Computed values

amorphous InGaZnO4 (cooled at 270 K/ps), Ga atom (neighbours O at 1.83, 1.83 and 1.84 Å; H at 1.64 Å; nearest metal Zn at 2.93 Å; 1.64 Å from the defect) at an O vacancy holding one H (charge +1; as H on metal; the missing O was bonded to 1 Ga and 3 Zn; nearest metals Ga at 1.8 Å, Zn at 2.1 Å, Zn at 2.3 Å, Zn at 2.8 Å and Zn at 2.9 Å) by HSE06 on r2SCAN geometries (remark: such values missed their lab check; a learned potential made the glass; the sign means little, as η is near 1) -> ⁷¹Ga quadrupole coupling constant (C_Q) 10.8 MHz, quadrupolar asymmetry 0.88